Computed values

Formula  Symmetry  Method  Remark  Mixing energy relative to TaNbO4 and TaWO4 in the Pmmm structure [meV per atom]
Ta2NbWO8  Pmmm  r²SCAN  doubtful: the cell and its end members may not have kept one structure  6.657